Within r2SCAN, Mg at the (10-11)[1-210] symmetric tilt grain boundary in hcp Ru (substituting for Ru, 2.53 solute atoms per nm²) is found to have a shortest Mg-Ru distance of 2.63 Å, a Bader charge of the Mg solute of 1.60 e and an expansion normal to the boundary, relative to the clean one of 0.05 Å.